When Fe2RhPd3 in Cmmm is calculated with DFT-r2SCAN, the imaginary part of the interband dielectric function at 0.5 eV is 43, the imaginary part of the interband dielectric function at 0.75 eV is 38, the imaginary part of the interband dielectric function at 1 eV is 37, the imaginary part of the interband dielectric function at 1.25 eV is 40, the imaginary part of the interband dielectric function at 1.5 eV is 39 and the imaginary part of the interband dielectric function at 2 eV is 30.
When ZrRuC in P-62m is calculated with DFT-r2SCAN, the imaginary part of the interband dielectric function at 3 eV is 21 and the imaginary part of the interband dielectric function at 5 eV is 13.
When BiSb in R3m is calculated with r2SCAN+rVV10, the imaginary part of the interband dielectric function at 3 eV is 9.5 and the imaginary part of the interband dielectric function at 5 eV is 3.5.
When rhombohedral In6Al7 in R-3m is calculated with DFT-r2SCAN, the imaginary part of the interband dielectric function at 3 eV is 3.6 and the imaginary part of the interband dielectric function at 5 eV is 0.74.
We ran DFT-r2SCAN on La2Pt3Au4 in Fmmm and found that its imaginary part of the interband dielectric function at 3 eV is 12 and its imaginary part of the interband dielectric function at 5 eV is 8.5.
We ran DFT-r2SCAN on Ti3Zn in Pm-3n and found that its imaginary part of the interband dielectric function at 0.5 eV is 90, its imaginary part of the interband dielectric function at 0.75 eV is 77, its imaginary part of the interband dielectric function at 1 eV is 58, its imaginary part of the interband dielectric function at 1.25 eV is 49, its imaginary part of the interband dielectric function at 1.5 eV is 37 and its imaginary part of the interband dielectric function at 2 eV is 24.
When rhombohedral CaCu3S3 in R-3 is calculated with DFT-r2SCAN, the imaginary part of the interband dielectric function at 3 eV is 0.47 and the imaginary part of the interband dielectric function at 5 eV is 5.2.
We ran DFT-r2SCAN on monoclinic PdCuGa in C2/m and found that its imaginary part of the interband dielectric function at 3 eV is 8.7 and its imaginary part of the interband dielectric function at 5 eV is 7.6.
When orthorhombic LaAu2In4 in Pnma is calculated with DFT-r2SCAN, the imaginary part of the interband dielectric function at 0.5 eV is 74, the imaginary part of the interband dielectric function at 0.75 eV is 50, the imaginary part of the interband dielectric function at 1 eV is 43, the imaginary part of the interband dielectric function at 1.25 eV is 37, the imaginary part of the interband dielectric function at 1.5 eV is 35 and the imaginary part of the interband dielectric function at 2 eV is 29.
When tetragonal LaPt4In6 in I-42m is calculated with DFT-r2SCAN, the imaginary part of the interband dielectric function at 0.5 eV is 7.4, the imaginary part of the interband dielectric function at 0.75 eV is 9.9, the imaginary part of the interband dielectric function at 1 eV is 13, the imaginary part of the interband dielectric function at 1.25 eV is 19, the imaginary part of the interband dielectric function at 1.5 eV is 26 and the imaginary part of the interband dielectric function at 2 eV is 27.
When tetragonal YPt2Sn2 in P4/nmm is calculated with DFT-r2SCAN, the imaginary part of the interband dielectric function at 3 eV is 11 and the imaginary part of the interband dielectric function at 5 eV is 7.5.
We ran DFT-r2SCAN on cubic TiTaFe2 in Fm-3m and found that its imaginary part of the interband dielectric function at 0.5 eV is 16, its imaginary part of the interband dielectric function at 0.75 eV is 17, its imaginary part of the interband dielectric function at 1 eV is 21, its imaginary part of the interband dielectric function at 1.25 eV is 24, its imaginary part of the interband dielectric function at 1.5 eV is 26 and its imaginary part of the interband dielectric function at 2 eV is 26.
When SrMgAgZn in R3m is calculated with DFT-r2SCAN, the imaginary part of the interband dielectric function at 3 eV is 5.5 and the imaginary part of the interband dielectric function at 5 eV is 2.9.
We ran DFT-r2SCAN on Ti2Co2Ag in P4/mbm and found that its imaginary part of the interband dielectric function at 0.5 eV is 83, its imaginary part of the interband dielectric function at 0.75 eV is 55, its imaginary part of the interband dielectric function at 1 eV is 36, its imaginary part of the interband dielectric function at 1.25 eV is 30, its imaginary part of the interband dielectric function at 1.5 eV is 29 and its imaginary part of the interband dielectric function at 2 eV is 23.
When Ca2Pd2P in C2/c is calculated with DFT-r2SCAN, the imaginary part of the interband dielectric function at 0.5 eV is 31, the imaginary part of the interband dielectric function at 0.75 eV is 24, the imaginary part of the interband dielectric function at 1 eV is 21, the imaginary part of the interband dielectric function at 1.25 eV is 20, the imaginary part of the interband dielectric function at 1.5 eV is 19 and the imaginary part of the interband dielectric function at 2 eV is 14.
We ran DFT-r2SCAN on hexagonal CaYNi4Sn2 in P-6m2 and found that its imaginary part of the interband dielectric function at 3 eV is 6.7 and its imaginary part of the interband dielectric function at 5 eV is 6.5.